Task: estimate the ωB97M-V/SMD//B3LYP-D4 result for the aqueous cleavage of the Si-N bond of Si(OH)2F-NHSiH3 (a cluster model of silicon nitride) by F⁻ with NH4⁺ (3 further explicit waters, etchant at 1 mol/L, its parts already together, associative path) (remark: this method missed its lab check; ωB97M-V's Si-N barriers are far below those from measured etch rates).
Answer: gas-phase electronic part of the Gibbs energy barrier at 25 °C -78.8 kJ/mol, continuum solvation part of the Gibbs energy barrier at 25 °C 44.9 kJ/mol, zero-point part of the Gibbs energy barrier at 25 °C 3.8 kJ/mol, thermal enthalpy part of the Gibbs energy barrier at 25 °C -2.5 kJ/mol and entropic (-TΔS) part of the Gibbs energy barrier at 25 °C 59.1 kJ/mol

Q: What does ωB97M-V/SMD//B3LYP-D4 give for the aqueous cleavage of the Si-Si bond of SiF3-SiH2BH3⁻ (a cluster model of boron-doped silicon) by F⁻ (1 M etchant, 3 more waters treated explicitly, associative channel) (remark: this method missed its lab check; continuum solvation is poor at so high a charge; a lower path may exist)?
A: The gas-phase electronic part of the Gibbs energy barrier at 25 °C is 315.3 kJ/mol, the continuum solvation part of the Gibbs energy barrier at 25 °C is -254.6 kJ/mol, the zero-point part of the Gibbs energy barrier at 25 °C is 4.9 kJ/mol, the thermal enthalpy part of the Gibbs energy barrier at 25 °C is -7.4 kJ/mol and the entropic (-TΔS) part of the Gibbs energy barrier at 25 °C is 73.4 kJ/mol.

Q: What does ωB97M-V/SMD//B3LYP-D4 give for oxidation of the Si-H bond of Si(SiH3)F2-H by peracetic acid in HF-containing aqueous solution, Si(SiH3)F2-H modelling Si (extra explicit H2O: 3, etchant: 1 M and preassociated, oxidation: multistep) (remark: this method missed its lab check)?
A: The gas-phase electronic part of the Gibbs energy barrier at 25 °C is 51.6 kJ/mol, the continuum solvation part of the Gibbs energy barrier at 25 °C is -22.9 kJ/mol, the zero-point part of the Gibbs energy barrier at 25 °C is -1.0 kJ/mol, the thermal enthalpy part of the Gibbs energy barrier at 25 °C is 0.0 kJ/mol and the entropic (-TΔS) part of the Gibbs energy barrier at 25 °C is 50.0 kJ/mol.

Q: What does ωB97M-V/SMD//B3LYP-D4 give for Si-Cl bond cleavage in Si(SiH3)3-Cl (cluster model of halogen-etched Si) by aqueous HF2⁻ (1 M etchant, 6 more waters treated explicitly, associative channel) (remark: this method missed its lab check; rough, as its top isn't a saddle)?
A: The gas-phase electronic part of the Gibbs energy barrier at 25 °C is -39.6 kJ/mol, the continuum solvation part of the Gibbs energy barrier at 25 °C is 20.1 kJ/mol, the zero-point part of the Gibbs energy barrier at 25 °C is 9.6 kJ/mol, the thermal enthalpy part of the Gibbs energy barrier at 25 °C is -0.9 kJ/mol and the entropic (-TΔS) part of the Gibbs energy barrier at 25 °C is 55.7 kJ/mol.

Task: estimate the ωB97M-V/SMD//B3LYP-D4 result for H3O⁺-assisted cleavage of the Al–N bond by HF in water for the Al(OH)F(H2O)-NHAl(OH)2(H2O) cluster model of AlN (microsolvated by 3 additional H2O, c(preassociated etchant) = 1 mol/L, entering ligand first adds to the metal center) (remark: this method missed its lab check; the metal has fewer neighbors than in many solids, so may react far more easily than its film; the metal may hold too few waters; ωB97M-V's barriers on metals are below measured ones; forms with a further bridge, which can be much lower, were left out).
Answer: gas-phase electronic part of the Gibbs energy barrier at 25 °C 174.4 kJ/mol, continuum solvation part of the Gibbs energy barrier at 25 °C -122.9 kJ/mol, zero-point part of the Gibbs energy barrier at 25 °C -1.3 kJ/mol, thermal enthalpy part of the Gibbs energy barrier at 25 °C -2.2 kJ/mol and entropic (-TΔS) part of the Gibbs energy barrier at 25 °C 5.1 kJ/mol

Task: estimate the ωB97M-V/SMD//B3LYP-D4 result for the aqueous cleavage of the Si-N bond of Si(NH2)3-N(SiH3)2 (a cluster model of silicon nitride) by OH⁻ with N(CH3)4⁺ (3 further explicit waters, etchant at 1 mol/L, its parts already together, associative path) (remark: this method missed its lab check; ωB97M-V's Si-N barriers are far below those from measured etch rates).
Answer: gas-phase electronic part of the Gibbs energy barrier at 25 °C -10.7 kJ/mol, continuum solvation part of the Gibbs energy barrier at 25 °C -2.0 kJ/mol, zero-point part of the Gibbs energy barrier at 25 °C 9.7 kJ/mol, thermal enthalpy part of the Gibbs energy barrier at 25 °C -1.2 kJ/mol and entropic (-TΔS) part of the Gibbs energy barrier at 25 °C 56.2 kJ/mol

Task: estimate the ωB97M-V/SMD//B3LYP-D4 result for the aqueous cleavage of the Si-O bond of Si(OH)3-OPO(OH)2 (a cluster model of phosphosilicate glass) by two HF (1 M pre-complexed etchant, +3 explicit H2O, associative route) (remark: this method missed its lab check).
Answer: gas-phase electronic part of the Gibbs energy barrier at 25 °C 46.3 kJ/mol, continuum solvation part of the Gibbs energy barrier at 25 °C -22.4 kJ/mol, zero-point part of the Gibbs energy barrier at 25 °C 2.0 kJ/mol, thermal enthalpy part of the Gibbs energy barrier at 25 °C -2.5 kJ/mol and entropic (-TΔS) part of the Gibbs energy barrier at 25 °C 5.3 kJ/mol

Task: estimate the ωB97M-V/SMD//B3LYP-D4 result for the aqueous cleavage of the Si-O bond of SiF3-OAl(OH)3⁻ (a cluster model of a silicate of Al) by OH⁻ (3 further explicit waters, etchant at 1 mol/L, associative path) (remark: this method missed its lab check; continuum solvation is poor at so high a charge; the metal has fewer neighbors than in many solids, so may react far more easily than its film; the metal may hold too few waters; forms with a further bridge, which can be much lower, were left out).
Answer: gas-phase electronic part of the Gibbs energy barrier at 25 °C 110.0 kJ/mol, continuum solvation part of the Gibbs energy barrier at 25 °C -47.8 kJ/mol, zero-point part of the Gibbs energy barrier at 25 °C 0.0 kJ/mol, thermal enthalpy part of the Gibbs energy barrier at 25 °C -3.2 kJ/mol and entropic (-TΔS) part of the Gibbs energy barrier at 25 °C 7.5 kJ/mol

Q: What does ωB97M-V/SMD//B3LYP-D4 give for neutral hydrolysis of the Sn–N bond of SnF3-NHSn(OH)3 (a model cluster for the oxidized tin nitride surface) in water (hydrolysis in pure water, 3 additional explicit water molecules) (remark: this method missed its lab check; the metal has fewer neighbors than in many solids, so may react far more easily than its film; the metal may hold too few waters; ωB97M-V's barriers on metals are below measured ones; forms with a further bridge, which can be much lower, were left out)?
A: The gas-phase electronic part of the Gibbs energy barrier at 25 °C is 55.9 kJ/mol, the continuum solvation part of the Gibbs energy barrier at 25 °C is 26.6 kJ/mol, the zero-point part of the Gibbs energy barrier at 25 °C is 2.4 kJ/mol, the thermal enthalpy part of the Gibbs energy barrier at 25 °C is 0.3 kJ/mol and the entropic (-TΔS) part of the Gibbs energy barrier at 25 °C is -1.2 kJ/mol.

Task: estimate the ωB97M-V/SMD//B3LYP-D4 result for the aqueous cleavage of the Si-H bond of SiH(CH3)2-H (a cluster model of hydrogen-rich SiC or SiCO) by water (direct pathway with no adduct intermediate, in pure water, 3 extra water molecules treated explicitly) (remark: this method missed its lab check).
Answer: gas-phase electronic part of the Gibbs energy barrier at 25 °C 144.5 kJ/mol, continuum solvation part of the Gibbs energy barrier at 25 °C -30.7 kJ/mol, zero-point part of the Gibbs energy barrier at 25 °C -7.4 kJ/mol, thermal enthalpy part of the Gibbs energy barrier at 25 °C -3.8 kJ/mol and entropic (-TΔS) part of the Gibbs energy barrier at 25 °C 46.9 kJ/mol

Q: What does ωB97M-V/SMD//B3LYP-D4 give for the aqueous cleavage of the Si-P bond of SiH2(OH)-PH2 (a cluster model of phosphorus-doped silicon) by NH2O⁻ (3 further explicit waters, etchant at 1 mol/L, associative path) (remark: this method missed its lab check)?
A: The gas-phase electronic part of the Gibbs energy barrier at 25 °C is 25.5 kJ/mol, the continuum solvation part of the Gibbs energy barrier at 25 °C is 6.5 kJ/mol, the zero-point part of the Gibbs energy barrier at 25 °C is -2.6 kJ/mol, the thermal enthalpy part of the Gibbs energy barrier at 25 °C is -3.3 kJ/mol and the entropic (-TΔS) part of the Gibbs energy barrier at 25 °C is 7.6 kJ/mol.

Task: estimate the ωB97M-V/SMD//B3LYP-D4 result for Ge(GeH3)3-GeH3 as a germanium cluster model, Ge-Ge bond oxidized by H2O2(aq) with HCl(aq) (3 additional explicit water molecules, 1 M preassociated etchant, single-step oxidation) (remark: this method missed its lab check; probably too high, as this functional overestimates saddles with a long O-O bond; ωB97M-V's barriers for Ge and SiGe are far above those from measured etch rates).
Answer: gas-phase electronic part of the Gibbs energy barrier at 25 °C 79.9 kJ/mol, continuum solvation part of the Gibbs energy barrier at 25 °C 12.2 kJ/mol, zero-point part of the Gibbs energy barrier at 25 °C -1.6 kJ/mol, thermal enthalpy part of the Gibbs energy barrier at 25 °C 2.1 kJ/mol and entropic (-TΔS) part of the Gibbs energy barrier at 25 °C 52.9 kJ/mol